DFT results

[RPBE] Mo2W2Ta2As5P (#8): DOS near E_F (about ±0.4 eV) = 0.449 states/eV per atom